Calculated properties

Compound, Space group, Theory, Result
monoclinic CaAuSi, C2/m, r²SCAN, "real relative permittivity (n² − k²) at 633 nm 3.0; optical dielectric constant (imaginary part, 633 nm) 15"
hexagonal HfBr3, P6_3/mcm, r²SCAN+rVV10, mean atomic volume 30 Å³ per atom
CsBiSeS, R3m, r²SCAN+rVV10, Cs 5p electron count per atom (filled states) 6.0; centre of gravity of the occupied Cs 5p states with respect to the top of the valence band -8.24 eV; Bi 6s electron count per atom (filled states) 2.0; centre of gravity of the occupied Bi 6s states with respect to the top of the valence band -9.59 eV; Bi 6p electron count per atom (filled states) 2.2; Se 4p electron count per atom (filled states) 4.8
monoclinic Zr5N2, C2/c, r²SCAN, ⟨q_Bader⟩(Zr) 0.79 e; ⟨q_Bader⟩(N) -1.98 e
orthorhombic BiMnSe2Br, Pnma, r²SCAN+rVV10, electric field gradient (EFG) Vzz at bismuth nuclei -23.9 ×10²¹ V/m²; ηQ(Bi) 0.16; magnitude of the Bi quadrupole coupling constant 243 MHz; highest NQR transition frequency for Bi 40.5 MHz; electric field gradient (EFG) Vzz at manganese nuclei -2.43 ×10²¹ V/m²; ηQ(Mn) 0.43
orthorhombic Sr3Ni2As3, Cmcm, r²SCAN, first-neighbor distance r(Ni–As) 2.38 Å; first-neighbor distance r(Sr–As) 3.02 Å
orthorhombic VCrP2, Pmc2_1, r²SCAN, stiffness coefficient c11 191 GPa; stiffness coefficient c12 56.8 GPa; stiffness coefficient c13 38.1 GPa; stiffness coefficient c22 232 GPa; stiffness coefficient c23 68.1 GPa; stiffness coefficient c33 195 GPa
trigonal GeSiSe3, P-31m, r²SCAN+rVV10, computed band gap 0.0 eV
Tl4UTe5, I4/m, r²SCAN+rVV10, formation energy per atom -0.5 eV/atom
tetragonal BaAu2Ga6, P4/mmm, r²SCAN, imaginary part of the dielectric constant due to interband transitions at 3 eV 14; imaginary part of the dielectric constant due to interband transitions at 5 eV 3.7
orthorhombic Sc5Sn2Ge2, Cmce, r²SCAN, average atomic basin volume of scandium from Bader analysis 12.4 Å^3; average atomic basin volume of tin from Bader analysis 38.4 Å^3; average atomic basin volume of germanium from Bader analysis 29.6 Å^3
BaFe3(PO4)3, Imma, r²SCAN+U, ⟨q_Bader⟩(Ba) 1.69 e; ⟨q_Bader⟩(Fe) 1.71 e; ⟨q_Bader⟩(P) 3.87 e; ⟨q_Bader⟩(O) -1.54 e
monoclinic YVW2O8, P2/c, r²SCAN+U, stiffness coefficient c44 72.5 GPa; stiffness coefficient c55 93.9 GPa; stiffness coefficient c66 72.9 GPa; stiffness coefficient c15 -24.7 GPa; stiffness coefficient c25 24.1 GPa; stiffness coefficient c35 -24.5 GPa
monoclinic Cs2RbKV2O7, C2/m, r²SCAN shifted to the HSE06 gap, 589 nm refractive index for polarization 35° off the c-axis 1.74; refractive index along the b axis at 589 nm 1.83; principal refractive index at 589 nm (22° from a) 1.84
ThAs, Pm-3m, r²SCAN, reflectivity for light of wavelength 450 nm 50 %; reflectivity for light of wavelength 550 nm 44 %; reflectivity for light of wavelength 633 nm 35 %; reflectivity for light of wavelength 650 nm 35 %
Nb3Mo, P4/mmm, r²SCAN, "real relative permittivity (n² − k²) at 633 nm -2.4; optical dielectric constant (imaginary part, 633 nm) 23"